Zn<sub>2</sub>Au<sub>3</sub>Cu<sub>3</sub>Ba<sub>8</sub> (No. 1) by SevenNet-l3i5 (machine-learned potential) => ΔE<sub>f</sub> -0.37 eV/atom
Pt7Ni3 (C2/m), spins alternating (010) planes by r2SCAN meta-GGA => mean density of states in a window of roughly ±0.4 eV centred on E<sub>F</sub> 1.083 states/eV per atom, highest spin magnetic moment among all atomic sites 1.000 μ_B, ΔE relative to the ferromagnetic (FM) start 29.26 meV per Ni atom